Simulation summary

Calculations on PmMgZn4 (No. 216) with r2SCAN (remark: 4f moments left out) yield a net spin moment of 0.0 μ_B/atom.
Calculations on AuP (No. 63) with r2SCAN yield a net spin moment of 0.0 μ_B/atom.
With r2SCAN, we obtain for Sc2CdAl (Fm-3m) a net spin moment of 0.0 μ_B/atom.
With r2SCAN+rVV10, we obtain for MgPO3F (No. 148) a net spin moment of 0.0 μ_B/atom.
Calculations on KCu4Te3S (No. 166) with r2SCAN yield a net spin moment of 0.0 μ_B/atom.
Calculations on BaLaAgS3 (No. 63) with r2SCAN yield a net spin moment of 0.0 μ_B/atom.
Calculations on EuBe3O4 (No. 190) with PBE yield a net spin moment of 0.9 μ_B/atom.
Calculations on Ti4Mo2Al3 (P-31m) with PBE yield a net spin moment of 0.0 μ_B/atom.
Calculations on Hf3Sn (No. 221) with r2SCAN yield a net spin moment of 0.0 μ_B/atom.
Calculations on CsHgI3 (Pnma) with r2SCAN+rVV10 yield a net spin moment of 0.0 μ_B/atom.
Calculations on K2SnSe3 (No. 12) with r2SCAN yield a net spin moment of 0.0 μ_B/atom.
Calculations on RbBiAl2O6 (No. 12) with r2SCAN+rVV10 yield a net spin moment of 0.0 μ_B/atom.
With r2SCAN+U, we obtain for NaCoMoCl6 (No. 149) a net spin moment of 0.0 μ_B/atom.
With r2SCAN+rVV10, we obtain for Na2AgTaTe4 (No. 111) a net spin moment of 0.0 μ_B/atom.
Calculations on Y2FeC2 (No. 62) with r2SCAN yield a net spin moment of 0.1 μ_B/atom.
Calculations on BaGd2F8 (No. 12) with r2SCAN (remark: the magnetic order is undecided) yield a net spin moment of 0.0 μ_B/atom.
With r2SCAN, we obtain for ScIrH (No. 123) a net spin moment of 0.0 μ_B/atom.
Calculations on NiTeO3·H2O (No. 9) with r2SCAN+U yield a net spin moment of 0.0 μ_B/atom.
Calculations on Li4Ba3Ti2N6 (No. 14) with r2SCANh yield a net spin moment of 0.0 μ_B/atom.
Calculations on BaZnOTe (No. 186) with HSE06 yield a net spin moment of 0.0 μ_B/atom.
Calculations on Sc2Hf3Pt3C (No. 193) with r2SCAN yield a net spin moment of 0.0 μ_B/atom.
With PBEsol, we obtain for LiVNi2Sb2 (No. 160) a net spin moment of 0.0 μ_B/atom.
Calculations on CaScPd6Ge (P21/m) with r2SCAN yield a net spin moment of 0.0 μ_B/atom.
With r2SCAN, we obtain for K3SrFeO3 (No. 63) a net spin moment of 0.0 μ_B/atom.
Calculations on Co21B6Sb2 (No. 225) with r2SCAN (remark: the magnetic order is undecided) yield a net spin moment of 0.9 μ_B/atom.
Calculations on Al2CrS4 (No. 132) with r2SCAN+rVV10 yield a net spin moment of 0.0 μ_B/atom.
With PBE, we obtain for LiSc3Al3Si2 (No. 38) a net spin moment of 0.0 μ_B/atom.
Calculations on CaGeF6 (Pna21) with r2SCAN yield a net spin moment of 0.0 μ_B/atom.
With r2SCAN, we obtain for Tl2BaO4 (No. 62) a net spin moment of 0.0 μ_B/atom.
With r2SCAN, we obtain for Y2NiIr (No. 38) a net spin moment of 0.0 μ_B/atom.
Calculations on RuP4H4 (No. 15) with r2SCAN yield a net spin moment of 0.0 μ_B/atom.
Calculations on Co(OH)2 (No. 12) with r2SCAN+U+rVV10 yield a net spin moment of 0.0 μ_B/atom.